First-principles data

Crystal & Space group & System & Theory & Maximum p-type power factor (direction-averaged, from a model fitted to full matrix elements) [μW/(cm K²)] \\
\hline
β-magnesium dihydride & Pa-3 & carriers: holes & a model fitted to full electron-phonon transport (PBEsol, on bands fitted to HSE06's) & 3.3 \\
LaHSe & P63/mmc & - & a model fitted to full electron-phonon transport (PBEsol, on bands fitted to HSE06's, with spin-orbit coupling) & 9.2 \\